cubic Laves phase PuAl2 | DFT-r2SCAN | Pu 6d contribution to N(EF) in states per eV per Pu atom: 0.75 | Pu 5f contribution to N(EF) in states per eV per Pu atom: 0.60 | Al 3p contribution to N(EF) in states per eV per Al atom: 0.20
SrRu2GeN (Cmcm) | DFT-r2SCAN | mean atoms-in-molecules (AIM) basin volume for Sr: 16.3 Å^3 | mean atoms-in-molecules (AIM) basin volume for Ru: 18.0 Å^3 | mean atoms-in-molecules (AIM) basin volume for Ge: 16.5 Å^3 | mean atoms-in-molecules (AIM) basin volume for N: 12.5 Å^3
EuZn2Si2O7 (Cmcm) | DFT-r2SCAN | Eu 5d contribution to N(EF) in states per eV per Eu atom: 0.002 | Eu 4f contribution to N(EF) in states per eV per Eu atom: 0.89 | Zn 3d contribution to N(EF) in states per eV per Zn atom: 0.00 | Si 3p contribution to N(EF) in states per eV per Si atom: 0.00 | O 2p contribution to N(EF) in states per eV per O atom: 0.001
ZrCoSi (Cmcm) | DFT-r2SCAN | largest on-site spin moment (sphere-integrated): 0.53 μB